DFT results

Sn3Pb3S2Se4 in C2, +1% biaxial strain in the (010) plane, other dimensions held; PET-OMat-S (machine-learned potential); strain energy 1.542 meV atom⁻¹; avg. in-plane stress (+ = tension) 0.905 GPa
Ta2O5 in Cmmm, No. 65, under biaxial strain of +2% in the (001) plane; PBEsol; strain energy 18.57 meV atom⁻¹; avg. in-plane stress (+ = tension) 10.61 GPa
wurtzite ZnS in P63mc, No. 186, ε_[11-20] = -1.6%, uniaxial; PET-OMAD-S (machine-learned potential); strain energy 1.524 meV atom⁻¹; uniaxial tensile stress (negative in compression) -1.592 GPa
CdHfO3 in R-3, No. 148, under biaxial strain of +2.4% in the (10-10) plane; vdW-DF3-opt1; strain energy 8.742 meV atom⁻¹; avg. in-plane stress (+ = tension) 4.493 GPa
Ta5Pt in C2/m, No. 12, under biaxial strain of +0.75% in the (100) plane; EAM (force field); strain energy 1.183 meV atom⁻¹; avg. in-plane stress (+ = tension) 1.415 GPa
NiSiO3 in R-3, No. 148, ε_[0001] = -2.25%, uniaxial; MACE-MPA-0 (machine-learned potential); strain energy 4.574 meV atom⁻¹; uniaxial tensile stress (negative in compression) -7.151 GPa
Cd4Zn2SeS3Te2 in C2, No. 5, under biaxial strain of -3% in the (001) plane; Stillinger-Weber (force field); strain energy 13.16 meV atom⁻¹; avg. in-plane stress (+ = tension) -2.792 GPa
MgAg2Al2 in C2/m, No. 12, (001) in-plane biaxial strain of +3.6%, no out-of-plane cell relaxation; PET-MAD-S 1.6 (machine-learned potential); strain energy 26.85 meV atom⁻¹; avg. in-plane stress (+ = tension) 6.220 GPa
ScZnAlO4 in R3m, No. 160, ε_[0001] = +2.4%, uniaxial; PBEsol; strain energy 4.088 meV atom⁻¹; uniaxial tensile stress (negative in compression) 5.375 GPa
Be3ZnS2Se2 in R3m, No. 160, (0001) in-plane biaxial strain of -4.5%, no out-of-plane cell relaxation; PBEsol; strain energy 45.74 meV atom⁻¹; avg. in-plane stress (+ = tension) -10.67 GPa
DyTi2Co2 in I4/mmm, No. 139, ε_[100] = -0.75%, uniaxial; SevenNet-0 (machine-learned potential) (remark: doubtful: it relaxed to a cell whose proportions differ from the given one's by over 8%); strain energy 0.265 meV atom⁻¹; uniaxial tensile stress (negative in compression) -0.674 GPa
InS in R3m, No. 160, under biaxial strain of -1.2% in the (0001) plane; BEEF-vdW; strain energy 2.316 meV atom⁻¹; avg. in-plane stress (+ = tension) -1.034 GPa
SrRu2O6 in P-31m, No. 162, (10-10) in-plane biaxial strain of +1.6%, no out-of-plane cell relaxation; GAM; strain energy 3.523 meV atom⁻¹; avg. in-plane stress (+ = tension) 2.919 GPa
NaInSe2 in P-3m1, No. 164, under biaxial strain of -1% in the (0001) plane; LDA; strain energy 1.938 meV atom⁻¹; avg. in-plane stress (+ = tension) -1.221 GPa
γ-Mg2SiO4, ε_[111] = +1.5%, uniaxial; rigid-ion Morse (force field); strain energy 1.815 meV atom⁻¹; uniaxial tensile stress (negative in compression) 4.019 GPa
KLaTi2O6 in C2/m, No. 12, ε_[010] = +2%, uniaxial; MACE-MPA-0 (machine-learned potential); strain energy 2.883 meV atom⁻¹; uniaxial tensile stress (negative in compression) 2.703 GPa